{"formula": "Ba₈Bi₂AsP", "sg": "#38", "xc": "MACE-MPA-0 (machine-learned potential)", "remark": "doubtful: the cell and its end members may not have kept one structure", "ΔE_mix vs. Cmcm Ba₄BiAs and Cmcm Ba₄BiP [meV per atom]": -0.804}